Simulation summary

- Y3AgCuAuTe6 in Cm: HSE06 hybrid DFT volume 30.5 Å³/atom